First-principles data

At the SevenNet-l3i5 (machine-learned potential) level, Sn7C (Pm) (+1.8% shear strain between [001] and [010]) shows an energy relative to the unstrained structure of 0.306 meV/atom and a tangential stress of 0.173 GPa.